compound	case	functional	distance from central Sb to ligand C [Å]	distance between the antimony and oxygen atoms [Å]	θ_C-Sb-C [deg]	smallest ∠(C–Sb–O) [deg]	largest angle subtended at Sb by C and O [deg]
gaseous SbMe2(OiPr)	name: isopropoxodimethylantimony	ωB97X-D3(BJ)	2.135	1.971	94	92	96